{"formula": "InKSb", "sg": "C2/m, no. 12", "xc": "DFT-r2SCAN", "me* [m_0]": 0.15}
{"formula": "Rb2SrCaP2", "sg": "P-4m2", "xc": "SCAN", "me* [m_0]": 0.29}
{"formula": "MgMnO₈W₂", "sg": "P-1, no. 2", "case": "2 + 2 superlattice", "xc": "DFT-HSE06", "remark": "not the ground state", "me* [m_0]": 2.01}
{"formula": "F₂RbTl", "sg": "Amm2, no. 38", "case": "1 + 1 superlattice", "xc": "r²SCAN+rVV10", "me* [m_0]": 0.44}
{"formula": "CsGeClBr2", "sg": "P4mm", "xc": "DFT-PBEsol", "me* [m_0]": 0.10}
{"formula": "AsMgSbSn", "sg": "Cc, no. 9", "xc": "DFT-HSE06", "me* [m_0]": 0.08}
{"formula": "AgH₄Li₃S₂Se₂", "sg": "P1, no. 1", "case": "1 + 1 superlattice", "xc": "DFT-PBEsol", "me* [m_0]": 0.39}
{"formula": "IrNbSi", "sg": "F-43m, no. 216", "xc": "MS2", "me* [m_0]": 0.22}
{"formula": "CaHMgSb", "sg": "P-6m2, no. 187", "xc": "DFT-PBEsol", "remark": "doubtful", "me* [m_0]": 0.27}
{"formula": "AlCu₂GaTe₄", "sg": "Pc, no. 7", "case": "2 + 2 superlattice", "xc": "DFT-r2SCAN", "me* [m_0]": 0.12}
{"formula": "Ag₂AlGaO₄", "sg": "R-3m, no. 166", "case": "1 + 1 superlattice", "xc": "optB86b-vdW", "me* [m_0]": 0.40}
{"formula": "GePSbZn", "sg": "Cc, no. 9", "xc": "DFT-r2SCAN", "remark": "doubtful", "me* [m_0]": 0.17}
{"formula": "ordered Ba₀.₅Ca₀.₅O₂", "sg": "Cmme, no. 67", "case": "2 + 2 superlattice", "xc": "DFT-r2SCAN", "me* [m_0]": 0.69}
{"formula": "O₄SnZr", "sg": "Cmmm, no. 65", "case": "1 + 1 superlattice", "xc": "DFT-r2SCAN", "me* [m_0]": 0.40}
{"formula": "GaInO₈V₂", "sg": "P2, no. 3", "case": "1 + 1 superlattice", "xc": "BEEF-vdW", "me* [m_0]": 1.72}
{"formula": "sodium metasilicate (Na₂SiO₃)", "sg": "Cmc2₁, no. 36", "xc": "DFT-HSE06", "me* [m_0]": 0.47}
{"formula": "CdCN2", "sg": "R-3m", "xc": "DFT-PBEsol", "me* [m_0]": 0.70}
{"formula": "potassium tantalum oxide (KTaO₃)", "sg": "Pm-3m, no. 221", "experiment": "electron mass 0.8 m_e (perovskite, density-of-states, Seebeck coefficient)", "xc": "DFT-HSE06", "me* [m_0]": 0.41}
{"formula": "SnS2", "sg": "I-42d", "xc": "WC", "me* [m_0]": 0.33}
{"formula": "NaLiSc2S4", "sg": "P3m1", "case": "2 + 2 superlattice", "xc": "DFT-PBEsol", "me* [m_0]": 0.76}
{"formula": "Ca2MoSeO8", "sg": "I-4", "case": "1 + 1 superlattice", "xc": "DFT-HSE06", "me* [m_0]": 4.63}
{"formula": "monoclinic Cu₂S₃Si", "xc": "DFT (LDA)", "me* [m_0]": 0.26}
{"formula": "GaLaTe₂", "sg": "Pmn2₁, no. 31", "xc": "DFT-r2SCAN", "me* [m_0]": 0.38}
{"formula": "ordered Sn₀.₅Si₀.₅O₂", "sg": "I-4m2, no. 119", "xc": "LAK", "me* [m_0]": 0.32}